First-principles data

| crystal | space group | case | method | distance from S to O (the nearest O among the neighbors of S and of its starting site) [Å] | stretching force constant between S and O (the nearest O among the neighbors of S and of its starting site) [eV/Å²] | distance from S to O (the 2nd nearest O among the neighbors of S and of its starting site) [Å] | stretching force constant between S and O (the 2nd nearest O among the neighbors of S and of its starting site) [eV/Å²] |
|---|---|---|---|---|---|---|---|
| monoclinic HfO2 | P21/c | S on O's site, threefold O site, neutral, S relaxed off the site | HSE | 2.68 | 4.4 | 2.82 | 3.2 |